First-principles data

## an N dangling bond (backed by three Ga) with Se in place of the N near the interface of SiO2 on the polar faces of GaN, 1.0 Å into the GaN from interface 2, the N face, (000-1), of GaN against SiO2
HISS results
remark: one site in one model; includes a wider rearrangement of the stack; its depth differs with its charge; the same calculation in HSE06 missed its lab check
+2/0 trap level above the GaN valence band edge: 0.58 eV